First-principles data

Crystal  Case  Theory  Remark  avg. ⁶⁷Zn QCC magnitude (C_Q, all sites) [MHz]  Average absolute ⁶⁷Zn NQCC (C_Q) across the 20 sites bonded to 4 O atoms [MHz]  Average absolute ⁶⁷Zn NQCC (C_Q) across the 3 sites bonded to 5 O atoms [MHz]
low-density amorphous structure of InGaZnO4 at 5.53 grams per cubic centimetre  24 Zn atoms, melt-quench model no. 8, without defects  LAK on r²SCAN geometries  such values missed their lab check; a learned potential made the glass  23.6  23.7  15.2